DFT results

Y2Li2In (P4/mbm) was studied in DFT (PBEsol), where its energy of formation equals -0.14 eV/atom.
yttrium selenide fluoride (YSeF) (P63/mmc) was studied in DFT (r2SCAN), where its energy of formation equals -3.20 eV/atom.
Within hybrid DFT (HSE06), Ag12Bi3Sn intermetallic (P4/mmm) is found to have an energy of formation of 0.03 eV/atom.
Within PET-OMAD-S+D3(BJ) (machine-learned potential), ordered Cd0.375Zn0.625Te (R3m) is found to have an energy of formation of -0.28 eV/atom.